Formula, Symmetry, Functional, Result
Ca2IrSi, Amm2, OFR2, electronic density of states near the Fermi level (within about 0.2 eV) 0.504 states/eV per atom; avg. Fermi velocity v_F 3.959 10⁵ m/s
TaNbWMo3, Pm, DFT (r2SCAN), electronic density of states near the Fermi level (within about 0.2 eV) 0.474 states/eV per atom; isotropically averaged Drude plasma energy 7.453 eV; direction-averaged ρλ 7.835 10⁻¹⁶ Ω m²
RuRh, P-6m2, WC, electronic density of states near the Fermi level (within about 0.2 eV) 1.106 states/eV per atom; avg. Fermi velocity v_F 4.572 10⁵ m/s
TiTa5Pt2, P-4m2, DFT (r2SCAN), electronic density of states near the Fermi level (within about 0.2 eV) 0.708 states/eV per atom